DFT results

| compound | space group | system | functional | remark | result |
|---|---|---|---|---|---|
| RhMg | - | (110) slab, thickness ≈ 11 Å, Ni substituted for the outermost Rh | GGA-PBEsol | doubtful | electronic density of states near the Fermi level (within about 0.2 eV) 0.578 states/eV per atom |
| tetragonal HgCdI4 | P-4m2, tetragonal | - | PBEsol+D3(BJ) | doubtful: it includes the strain energy of another functional's geometry | formation energy -0.74 eV per atom |
| Pt3Mn | - | (111) slab, thickness ≈ 9 Å, Nb substituted for the outermost Mn | GGA-PBE | doubtful | electronic density of states near the Fermi level (within about 0.2 eV) 0.800 states/eV per atom |
| HfZrTi2S8 | P2/m | - | PBE+D3(BJ) | - | calculated HOMO-LUMO energy gap ΔEHL 0.095 eV |